DFT results

formula; symmetry; case; method; remark; surface formation energy [J m⁻²]
Ag5Al3; R3m; (11-20) surface, 7.3 Å film; SevenNet-0 (machine-learned potential); -; 0.83
TaCo2Ga; Fm-3m; (110) face, 8.3-Å-thick slab; DFT (r2SCAN); doubtful: it includes the strain energy of another functional's geometry; 2.59